DFT results

| formula | space group | case | method | remark | result |
|---|---|---|---|---|---|
| amorphous Al2O3 film surface with an areal OH density of 7.2/nm² | - | reaction OH* + BuCCH → C6H9* + H2O (BuCCH = 1-hexyne), 1.11 nm² supercell | ωB97M-V//r²SCAN+rVV10 | not checked against measurements; one patch of a glass that a learned potential made; the slab has a lower form | ΔE_rxn (separated reactants → adsorbed products) 0.05 eV; E(separated products) − E(separated reactants) 1.17 eV; reaction energy including product desorption, relative to the separated reactants, with the surface annealed 0.87 eV; gaseous product desorption energy 1.12 eV |
| Cu(cyclo[CH2CH2CHCHCH2CHCHCH])(hfac) adsorbed on Cu(111) | - | hfac: hexafluoroacetylacetonate | r²SCAN+rVV10//rev-vdW-DF2 | the same calculation in rev-vdW-DF2 missed its lab check; some starts fell apart, so it may be short-lived | formation energy referenced to solid Cu and gas-phase CH4, H2O, HF and H2 18.78 eV |
| gaseous MoFCl4 | - | name: tetrachlorofluoromolybdenum | ωB97M-V without VV10//ωB97X-D3(BJ) | - | μ 0.50 D |
| wurtzite Al0.67Sc0.33N doped with 8.33% Ga on the cation sites | - | (0001) thin film under +2% biaxial strain, one quasirandom Al28Sc16Ga4N48 supercell, monodomain state | r2SCAN | not checked against measurements | piezoelectric stress constant e33 3.10 C/m2; piezoelectric stress constant e31 -0.65 C/m2; piezoelectric stress constant e15 -0.11 C/m2; effective piezoelectric stress coefficient e31,f of a clamped film -2.95 C/m2 |
| amorphous SiO2 film surface with an areal OH density of 4.1/nm² | - | reaction C8H11O2Si* + H* → C6H6 + C2H6O2Si* at a full inhibitor layer of trimethoxy(phenyl)silane (bound by SiPh(OMe)3 + H* → SiC8H11O2* + CH4O; 2.1 per nm²), 1.45 nm² supercell | transition-state theory on optB88-vdW//r²SCAN+rVV10 | r2SCAN+rVV10 missed its lab check on layers' densities and losses; one patch of a glass that a learned potential made; the slab has a lower form | Arrhenius activation energy of the forward reaction at 250 °C 1.66 eV; log10 k_fwd (k_fwd in s⁻¹) at 250 °C -3.5; log10 of the reverse rate constant in s⁻¹ at 250 °C -12.9; Arrhenius desorption energy E_des of the gaseous product, T = 250 °C 0.50 eV; log10 of the desorption rate constant of the gaseous product in s⁻¹ at 250 °C 10.1 |
| OH⁻ attack on a Si(OSiH3)2F-OSiH3 cluster representing SiO2 with Si–O bond rupture in aqueous medium | - | 3 extra explicit H2O, [etchant] = 1 M, associative pathway | ωB97M-V/C-PCM//B3LYP-D4 | this method missed its lab check | ΔG of the reactant complex vs. separated reactants (25 °C) 33.8 kJ mol⁻¹; ΔG of the adduct intermediate with respect to the separate reactants at 25 °C -30.4 kJ mol⁻¹; ΔG(isolated reactants → transition state 2) for cleavage of the Si–O bond at 25 °C 16.3 kJ mol⁻¹; relative free energy of the product complex (PC) at 25 °C, with the sum of the isolated reactants set to zero -19.9 kJ mol⁻¹ |
| amorphous SiOCN with 11% H (modelled as Si40O40N18C10H14) | - | reaction Si-N + HF → Si-F + H-N of one molecule with one Si-N bond, lowest found in a search over such bonds | r²SCAN+rVV10 | this method missed its lab check on reaction energies; the glass is a bond-switching model | energy of reaction from the separated gas molecule and glass, negative when energetically favored -1.75 eV |
| bare, unpassivated (100) TiN | - | N atom (bonded to 2 C) of intact adsorbed 1,2,4-triazole, 0.86 nm⁻² coverage | r²SCAN ΔSCF on r²SCAN+rVV10 geometries | its lab check passed, but had no case like this | initial-state part of BE(N 1s) − BE(substrate N 1s) 1.31 eV |
| a-InGaZnO4 model prepared by cooling at 270 K/ps | - | O atom (neighbours Ga at 1.88 Å (which has 4 O), In at 2.18 Å (6 O), In at 2.26 Å (5 O), In at 2.29 Å (5 O); 2.72 Å from the defect) at an O vacancy (charge 0; the missing O was bonded to 2 In and 2 Zn; nearest metals Zn at 1.5 Å, Zn at 1.9 Å, In at 1.9 Å, In at 2.4 Å and Ga at 3.5 Å) | HSE06 on r²SCAN geometries | such values missed their lab check; a learned potential made the glass | C_Q (e²qQ/h) of ¹⁷O 3.02 MHz; electric-field-gradient (EFG) asymmetry η 0.52 |
| amorphous In-Zn-O with In:Zn = 1:1 | - | Zn atom (bonded to 4 O; 2.60 Å from the defect) at interstitial H (charge +1; as a hydroxyl; nearest metals In at 2.6 Å, Zn at 2.6 Å, In at 2.7 Å, In at 2.9 Å and In at 3.0 Å) | r2SCAN | such values missed their lab check; a learned potential made the glass; includes a lasting rearrangement of the glass | ⁶⁷Zn NMR quadrupolar coupling parameter C_Q -22.7 MHz; electric-field-gradient (EFG) asymmetry η 0.82 |
| gas-phase dissociative electron attachment e⁻ + AlMe2(OAc) → AlMe2⁻ + OAc | - | - | PBE0-D3(BJ)//ωB97X-D3(BJ) | not checked against measurements | thermochemical threshold at 0 K 4.94 eV |
| amorphous ZrF4 model | - | reaction Zr* + F* + SiCl4(g) → ZrCl* + SiFCl3(g) at a top Zr atom (originally bonded to 6 F), 1.39 nm² surface cell | RPBE//r²SCAN+rVV10 | not checked against measurements; one site of one small amorphous model | ΔE_uptake of the ligand -0.12 eV |
| hydroxylated monoclinic HfO2(-111), with 2.3 terminal OH and 2.3 bridging OH per nm² | - | Cl atom (bonded to Hf of the surface; accepting an H bond from O) of reacted SiMe3Cl (split into C3H9Si (on O) and Cl (on Hf)), coverage 0.76 per nm² | HSE06 ΔSCF on r²SCAN+rVV10 geometries | not checked against measurements; other products may be lower | Cl 2p3/2 CLS w.r.t. the Si-bound Cl site of gas-phase TMSCl -2.10 eV |
| CH3CHCH2* dissociation to CH2CHCH2* + H* on the CoSi(100) surface exposing both Co and Si | - | - | harmonic transition-state theory on rev-vdW-DF2 | this method missed its lab check on barriers | log10(kf/s⁻¹) at 200 °C 6.9; log10(kf/s⁻¹) at 300 °C 7.8; log10(kf/s⁻¹) at 400 °C 8.5; base-10 logarithm of the per-site reverse rate constant in s⁻¹ at 300 °C and unit coverages 8.5; log10 of the reaction probability per incident gas molecule at 300 °C 0.0 |
| bare Co(0001) | - | ordered monolayer of the carboxylic acid C5H10O2 (R-COOH → RCOO* + ½ H2, R = butyl), 4.76 molecules per nm², 1 per cell | r²SCAN+rVV10 on rev-vdW-DF2 geometries | not checked against measurements | energy change per molecule on reaction of the gas with the uncoated surface (negative if energy is released) -1.38 eV; φ (uncoated substrate) 5.11 eV |
| gaseous La(SiH3)3 | - | name: tris(silyl)lanthanum | ωB97M-V//ωB97X-D3(BJ) | - | La(5d) character of the attached electron's orbital at the anion's equilibrium geometry 67 %; La(6s) character of the attached electron's orbital at the anion's equilibrium geometry 24 %; contribution from outside the free atoms' occupied shells to the extra electron's orbital in the optimised anion 6 %; √⟨r²⟩ of the excess-electron orbital at the anion's equilibrium structure 2.2 Å |
| bare Ru(0001) | - | tricarbonyl(trimethylenemethane)ruthenium adsorbed on a full inhibitor layer of N,N-dimethylaniline (bound by PhNMe2 → C8H10N* + ½ H2; 1.9 per nm²), 1.57 nm² cell | transition-state theory on r²SCAN+rVV10 | not checked against measurements; with estimated vibrations | Arrhenius Ea for molecular desorption at 250 °C 0.50 eV; log10 of the desorption prefactor of the molecularly adsorbed species in s⁻¹ at 250 °C 17.6; decadic logarithm of the molecular desorption rate constant in s⁻¹ at 150 °C 11.6; decadic logarithm of the molecular desorption rate constant in s⁻¹ at 250 °C 12.8 |
| (010) surface of fluorinated β-Ga2O3, 11.6 F atoms/nm² | - | ligand transfer F* + Al(CH3)3 → CH3* + AlF(CH3)2, which hands CH3 to a top Ga atom (originally bonded to 3 F and 2 O), 1.37 nm² surface cell | rev-vdW-DF2//r²SCAN+rVV10 | not checked against measurements; a ligand has nearly transferred in the adsorbed state; the surface is metastable, as it has a lower form | reactant adsorption energy before reaction (negative means binding) -2.13 eV |
| Y–Ce co-doped polar o-phase Hf0.5Zr0.5O2 (Pca2_1) with Y on 12.5% and Ce on 6.25% of cation sites, compensated by vacancies on 3.12% of O sites | - | 0 GPa, Hf13Zr13Y4Ce2O62 quasirandom supercell, single configuration, single domain, 1-axis on the long axis, 3-axis on the polarization vector as defined from cubic fluorite | r2SCAN | not checked against measurements; the polar phase is strongly distorted; a more distorted form of the stress-free polar phase is lower | elastic stiffness coefficient c44 (Voigt notation) 70 GPa; elastic stiffness coefficient c55 (Voigt notation) 60 GPa; elastic stiffness coefficient c66 (Voigt notation) 79 GPa |
| the gas-phase ion-pair formation e⁻ + TiO → Ti⁺ + O⁻ + e⁻ | - | - | r²SCAN-D4//ωB97X-D3(BJ) | not checked against measurements | thermochemical threshold at 0 K 12.28 eV |
| initially bare Ir(111), after adsorbing 11.8 F per nm² | - | reaction 1/2 F2(g) → F(surface), 0.76 nm² cell | r²SCAN+rVV10 | this method missed its lab check | mean energy change of the reaction on going from zero to this coverage -2.62 eV; mean energy change of the reaction on going from 7.9 nm⁻² to this coverage -2.60 eV |
| hydroxylated hexagonal La2O3(0001), with 10.0 OH per nm² | - | reaction OH* + aniline → NHPh* + H2O, 1.20 nm² cell | HSE06-D3(BJ)//r²SCAN+rVV10 | r2SCAN+rVV10 missed its lab check on barriers; the slab has a lower form; the surface has many forms, and lower ones may exist | transition-state energy referenced to the reactants at infinite separation -0.94 eV |
| C6* (chain) → CCCCC* + C* on Al-terminated Al3Ti(110) | - | chain-C6: a chain of bare carbon atoms | harmonic transition-state theory on r²SCAN+rVV10//rev-vdW-DF2 | the same calculation in rev-vdW-DF2 missed its lab check on barriers; the barrier may be too low, as DFT didn't follow the whole path | log10(kf/s⁻¹) at 200 °C -2.0; log10(kf/s⁻¹) at 300 °C 0.6; log10(kf/s⁻¹) at 400 °C 2.4; base-10 logarithm of the per-site reverse rate constant in s⁻¹ at 300 °C and unit coverages 5.1 |
| the gas-phase dissociation CrS → Cr + S | - | - | CCSD(T)//ωB97X-D3(BJ) | not checked against measurements | bond dissociation energy (BDE) at 0 K 3.16 eV |
| (111) face of bare silver | - | ordered monolayer of the thiol C12H26S (R-SH → RS* + ½ H2, R = dodecyl), packing density 5.56 molecules/nm², 2 per supercell | rev-vdW-DF2 | this kind of calculation missed its lab check; without the metal adatoms that real thiolates bind; such tilts were far too large | average inclination of the tails to the substrate normal 16.5 ° |
| N substituting for one Pt atom in the first layer of the Pt(111) surface | - | nitrogen relaxes away from the ideal site | r²SCAN+rVV10 on rescaled rev-vdW-DF2 geometries | the same calculation in rev-vdW-DF2 missed its lab check on pure metals; metastable, as a structure with a displaced host atom lies lower | E_subst for N replacing Pt, with μ(N) = E(NH3, gas) − (3/2)E(H2, gas) and μ(Pt) = E(solid Pt) per atom 2.53 eV; segregation energy ΔE_seg referenced to a like site 4.6 Å beneath the surface (negative values favour this site) -0.81 eV |
| gas-phase reaction SnCl3(iPr-amd) → SnCl3 + iPr-amd | - | iPr-amd: N,N'-diisopropylacetamidinato | PBE0-D3(BJ) | not checked against measurements | BDE at 298 K 315.7 kJ mol⁻¹; entropy of reaction, ΔS_rxn (T = 298 K, P = 1 bar) 210 J/(mol K) |
| the gas-phase ligand exchange SiH3N(CH3)2 + Zn(C2H5)2 → SiH2(CH2CH3)(N(CH3)2) + ZnH(C2H5) | - | - | ωB97X-D3(BJ) | - | 298 K reaction entropy at 1 bar -12.1 J/(mol K); vibrational zero-point term in ΔrH -0.6 kJ mol⁻¹ |
| first transition state in the aqueous cleavage of the Ge-H bond of Ge(OH)3-H by F⁻ | - | 3 further explicit waters, etchant at 1 mol/L, associative path; at this point: Ge-F forms | B3LYP-D4/C-PCM | - | distance between the central Ge and the leaving H 1.521 Å; magnitude of the imaginary wavenumber 90 1/cm; bond-forming Ge–F distance 2.503 Å; angle between the incoming and leaving groups at the reaction center 77 ° |
| phosphosilicate glass (PSG) with P:Si = 1:8 (Si32P4O74 model) | - | reaction P-O + HF → P-F + H-O of one molecule with one P-O bond, one typical site, d(P–O) = 1.57 Å, ∠P–O–Si = 132°, attacked P coordination 4 O, leaving O coordination 1 P + 1 Si | r²SCAN on r²SCAN+rVV10 geometries | the same calculation in r2SCAN+rVV10 missed its lab check on reaction energies; the glass is a bond-switching model | energy of reaction from the separated gas molecule and glass, negative when energetically favored 0.01 eV |
| HfN | Fm-3m | Co on N's site, rich limits set by the pure elements or spontaneous vacancies, ignoring other compounds | PBEsol on r²SCAN geometries | not checked against measurements | defect formation energy of dissolved Co, Hf-rich chemical potentials, bulk Co reference 1.90 eV; defect formation energy of dissolved Co, N-rich chemical potentials, bulk Co reference 3.80 eV |
| Ge(001)–GeO2 interface | - | O atom (bonded to 1 H at 0.96 Å and 1 Ge at 1.74 Å with an angle of 116°; 4.9 Å into the amorphous GeO2 from the interface) in a stack | HSE06 ΔSCF | atoms' shifts narrowly missed their lab check; one small model of the interface | O 1s chemical shift from the average binding energy in the bulk-like region of the amorphous GeO2 0.52 eV |